{"formula": "rhombohedral LiNbO3", "sg": "R3c, rhombohedral", "case": "LiNbO3-type, equibiaxial tensile strain in the (11-20) plane, relaxed along the plane normal", "xc": "RPBE", "remark": "past the first instability in r2SCAN", "mean in-plane Cauchy stress at a biaxial strain of 8% [GPa]": 7.77, "mean in-plane Cauchy stress at a biaxial strain of 10% [GPa]": 8.50}
{"formula": "Al3Sc", "sg": "Pm-3m", "case": "L12 structure, in biaxial tension in (110), equal strains in the plane, free along its normal", "xc": "DFT-r2SCAN", "remark": "past the first instability in r2SCAN", "mean in-plane Cauchy stress at a biaxial strain of 14% [GPa]": 15.2, "mean in-plane Cauchy stress at a biaxial strain of 16% [GPa]": 15.7, "mean in-plane Cauchy stress at a biaxial strain of 18% [GPa]": 15.8, "mean in-plane Cauchy stress at a biaxial strain of 20% [GPa]": 15.8, "mean in-plane Cauchy stress at a biaxial strain of 22% [GPa]": 15.6, "mean in-plane Cauchy stress at a biaxial strain of 24% [GPa]": 15.4}